Computed values

PBE+D3(BJ) run on BiSb₃I₁₂ (R3) finished: excess enthalpy over a mechanical mixture of R3̄ BiI₃ and R3̄ SbI₃ = 0.363 meV atom⁻¹
AM05 run on BiSbI₆ (R3̄) (remark: doubtful: it includes the strain energy of another functional's geometry) finished: excess enthalpy over a mechanical mixture of R3̄ BiI₃ and R3̄ SbI₃ = 0.423 meV atom⁻¹